First-principles data

## Cr2 K2 O8 Sr1 in R-3m, neutral Vac_O (2-fold site), simulation box of 52 atoms
GAM results
total spin moment m_s of the cell: 2 μ_B
maximum local spin moment: 1.831 μ_B

## Al4 Ir1 Si2 Y1 in P4/mmm
AM05 results
mean density of states in a window of roughly ±0.4 eV centred on E_F: 0.317 states/eV per atom

## InSbSe, sheet
hybrid DFT (HSE06) results
calculated widest band gap in the vicinity of the Fermi level: 2.016 eV
calculated E_LUMO − E_HOMO: 2.016 eV

## Ca1 Hf1 Ni2(110) slab in P4/mmm, 6.8 Å thin film
DFT (r2SCAN) results
mean density of states in a window of roughly ±0.2 eV centred on E_F: 0.637 states/eV per atom

## O4 Sc1 V1 Zn1 in Imma
DFT (r2SCAN) results
length of lattice vector a: 5.875 angstrom
unit cell dimension b: 6.152 angstrom
c lattice constant: 8.624 angstrom

## Al5 As3 Ga1 P3 in Pm, neutral Vac_Al (site 2 of 5), vs. pure elements, 24 atoms/cell
DFT (r2SCAN) results
formation energy: 4.44 eV

## Ca1 O6 Ru1 Sr2 in P2_1/c, Bi_Ru, substituted fraction x = 1/4
PET-OMat-S (machine-learned potential) results
substitutional energy: 0.85 eV

## Co1 Nb1(001) slab in Pnma, 10.0 Å thin film
DFT (LDA) results
remark: doubtful: it includes the strain energy of another functional's geometry
γ_surf: 2.87 J/m2

## Pt1 Te5(100) slab in Cmmm, 8.2 Å thin film
HSE12 results
calculated bandgap energy: 0.00 eV

## Hf1 Se10 Zr1 in Amm2
optB88-vdW results
average volume per atom: 27.1 Å^3/atom

## Ag1 Au5 Pd2 in Pbam
DFT (r2SCAN) results
length of lattice vector a: 5.749 angstrom
unit cell dimension b: 11.51 angstrom
c lattice constant: 4.058 angstrom

## Hf1 S2 Se2 V1 in Pm
DFT (r2SCAN) results
net magnetization: 0.18 μB per atom

## Nb1 O8 Ta1 Ti1 V1 in Pmm2
DFT (r2SCAN) results
mean density of states in a window of roughly ±0.4 eV centred on E_F: 0.265 states/eV per atom
electron spin polarization in an energy window around E_F: 54.28 %
maximum local spin moment: 1.805 μ_B

## Al3 La1 Si1 in I4mm
DFT-PBEsol results
mean density of states in a window of roughly ±0.4 eV centred on E_F: 0.465 states/eV per atom

## WMn2 in Fd-3m, Fe substituting for Mn, 1 in 16
DFT-PBEsol results
mean density of states in a window of roughly ±0.4 eV centred on E_F: 1.252 states/eV per atom

## Se3S in P1
HSE03 results
remark: doubtful: it includes the strain energy of another functional's geometry
ΔE_mix vs. C2221 Se and C2221 S: 18.27 meV atom⁻¹

## Ag2 Ga2 Mg1 Sr1(11-20) slab in P-3m1, 9.0 Å thin film
AM05 results
remark: doubtful
mean density of states in a window of roughly ±0.2 eV centred on E_F: 0.489 states/eV per atom

## Ca2Pd6Sn in P-3m1, (0001) surface, 17.9 Å film
r²SCAN+D3(BJ)+SOC results
mean density of states in a window of roughly ±0.2 eV centred on E_F: 0.304 states/eV per atom

## Ga2 In1 P3 in P2
DFT (LDA) results
calculated widest band gap in the vicinity of the Fermi level: 0.892 eV
calculated E_LUMO − E_HOMO: 0.892 eV

## Au4 Y1(001) slab in C2/m, 9.4 Å thin film
r²SCAN+SOC results
mean density of states in a window of roughly ±0.2 eV centred on E_F: 0.344 states/eV per atom

## B1 Ni6 Sc2(111) slab in Fm-3m, 17.3 Å thin film
DFT (r2SCAN) results
γ_surf: 1.75 J/m2

## C2 Si1 W1 in R3m, neutral Vac_C (4-fold site), simulation box of 28 atoms
DFT (LDA) results
mean density of states in a window of roughly ±0.4 eV centred on E_F: 0.403 states/eV per atom

## TiVGe in Pnma, (100) surface, 9.9 Å film
DFT (r2SCAN) results
remark: doubtful: the cells may be in different spin or electronic states, so their differences needn't come from the stated change
mean density of states in a window of roughly ±0.2 eV centred on E_F: 0.715 states/eV per atom

## Hg2 Mg2 S1 Se3 in Cm
hybrid DFT (HSE06) results
calculated bandgap energy: 0.97 eV

## La2 Pt6 Zn1 in P-3m1
DFT-PBEsol results
E_f: -0.84 eV per atom

## Co1 Cr1 Mn2 in Fm-3m, Fe_Co, substituted fraction x = 1/8
MACE-MPA-0 (machine-learned potential) results
substitutional energy: 0.31 eV

## Nb14WPt in Cmmm, Mo substituting for Nb (site 3 of 6), 1 in 28
DFT (r2SCAN) results
length of lattice vector a: 6.529 angstrom
unit cell dimension b: 9.338 angstrom
c lattice constant: 9.193 angstrom
⟨d⟩ from the doped site to its 8 NNs: 2.815 angstrom
relative change in volume per atom: -0.462 %

## Hf1 Mo4 O16 Zr1 in C2/m
PET-MAD-S 1.6+D3(BJ) (machine-learned potential) results
bulk modulus B: 31 GPa

## Hf6IrSb2 in P31m, Bi substituting for Sb, 1 in 6
optB88-vdW results
remark: doubtful: it includes the strain energy of another functional's geometry
substitutional energy: 1.00 eV

## orthorhombic perovskite BaTiO3
M06-SX results
calculated widest band gap in the vicinity of the Fermi level: 4.192 eV
calculated E_LUMO − E_HOMO: 4.192 eV
observed: BaTiO3 (P4mm): band gap = 3.3 eV (n-type)

## C2 O6 Sr1 Zn1 in R-3
DFT-PBEsol results
elastic stiffness constant C13: 65.46 GPa
elastic stiffness constant C33: 98.75 GPa
elastic stiffness constant C44: 30.94 GPa
Voigt-Reuss-Hill Poisson ratio ν_VRH: 0.349

## Al1 Fe3 in I4/mmm
PBEsol+SOC results
mean density of states in a window of roughly ±0.2 eV centred on E_F: 0.890 states/eV per atom
maximum local spin moment: 2.315 μ_B
largest magnitude of the atomic orbital moment μ_L: 0.065 μ_B
observed: Al1 Fe3 (Fm-3m): ordered moment = 2.2 μB (for Fe, Fe_I site with eight Fe neighbours, ordered compound)